Computed values

1. a-InGaZnO4 obtained at a quenching rate of 270 K ps⁻¹, O atom (bonded to 2 In and 1 Ga; 3.18 Å from the defect) at an O vacancy (charge 0; the missing O was bonded to 2 In and 1 Ga; nearest metals In at 1.7 Å, In at 2.1 Å, Ga at 2.4 Å, Ga at 3.1 Å and Ga at 3.4 Å): r²SCAN (remark: such values missed their lab check; a learned potential made the glass; the structure isn't a minimum in HSE06) ¹⁷O C_Q 5.53 MHz, quadrupolar asymmetry parameter η_Q 0.27